At the rev-vdW-DF2 level, a parallel bilayer of H-WTe2 on ZrS2 in AbC BcB stacking (sites lettered from the bottom, anions in capitals, strained to a common lattice) (remark: not checked against measurements; rough, as the gap is nearly or fully closed; sensitive to the choice of valence shells) shows an energy relative to AbC AbA stacking of 18.05 meV per unit cell and a vdW gap d_vdW (atomic plane to atomic plane) of 3.213 Å.